Simulation summary

When interstitial H in amorphous In-Ga-Mg-O with an In:Ga:Mg atomic ratio of 1:1:1 (independent structural model 6 with 154 atoms) is calculated with DFT (r2SCAN) (remark: a learned potential made the glass; not checked against measurements), the mean energy over all O sites, relative to the most stable form found (charge +1) is 0.92 eV and the standard deviation of the energy over all O sites (charge +1) is 0.40 eV.